Computed values

At the DFT (PBEsol) level, a B_Be center in BeZn₃Te₄ (P3m1) (1/4 substitution) (remark: doubtful: the moment doesn't fit the electron count, so bands are partly filled on this k-mesh) shows a net spin magnetic moment per cell of 0.556 μB and a largest on-site spin moment of 0.128 μB.
According to r²SCAN+rVV10, a Fe_Mn center (site 2 of 2) in MnP₄ (Cc) (1/8 substitution) has a net spin magnetic moment per cell of 1 μB and a largest on-site spin moment of 0.838 μB.
At the DFT (PBEsol) level, a Zn_Co center (13-fold site) in Ti₅Co₄Pd (P4/mmm) (1/16 substitution) (remark: doubtful) shows a net spin magnetic moment per cell of 9.702 μB.
According to r²SCAN+rVV10, a Ge_Mo center in alpha-MoO₃ (25% Ge doping) has a net spin magnetic moment per cell of 2 μB and a largest on-site spin moment of 0.829 μB.
At the DFT-LDA level, a neutral Mn_Cr center in Mn₂Cr₃AlSe₈ (R-3m) (simulation box of 28 atoms) shows a net spin magnetic moment per cell of 39 μB and a largest on-site spin moment of 4.579 μB.
According to HSE06 hybrid DFT, a Ti_Cu center in wurtzite-stannite Cu₂ZnGeS₄ (1/8 substitution) (remark: doubtful: the cells may differ in a second way, such as a distortion that only some of them made, so their differences needn't come from the stated change) has a net spin magnetic moment per cell of 1 μB and a largest on-site spin moment of 0.777 μB.
According to r²SCAN+rVV10, a neutral Va_Cl center (2-fold site) in a sheet of LiZnCl₃ (simulation box of 40 atoms) has a net spin magnetic moment per cell of 1 μB and a largest on-site spin moment of 0.106 μB.
According to DFT-LDA, a neutral Va_Ca center in a sheet of CaO₄Cl₂ (simulation box of 28 atoms) has a net spin magnetic moment per cell of 2 μB and a largest on-site spin moment of 0.078 μB.
According to r2SCAN meta-GGA, a Cd_Tl center in TlCuHfSe₃ (Cmcm) (25% Cd doping) has a net spin magnetic moment per cell of 1 μB and a largest on-site spin moment of 0.315 μB.
At the r²SCAN+D3(BJ) level, a neutral La interstitial in CaLa2RuO6 (P21/c) (40-atom cell) shows a net spin magnetic moment per cell of 5 μB and a largest on-site spin moment of 1.256 μB.
According to DFT-LDA, a S_N center (next to 1 Ge and 2 Si) in GeSiN₂O (Pmm2) (1/16 substitution) has a net spin magnetic moment per cell of 1 μB and a largest on-site spin moment of 0.309 μB.
According to BEEF-vdW, a neutral Al_As center (site 3 of 5) in ordered In₀.₄Al₀.₆As (Cm) (simulation box of 30 atoms) (remark: doubtful: the moment doesn't fit the electron count, so bands are partly filled on this k-mesh) has a net spin magnetic moment per cell of 0.877 μB and a largest on-site spin moment of 0.071 μB.